* LiMnCrCl6 (P312): DFT-r2SCAN V/N 21.5 Å³ per atom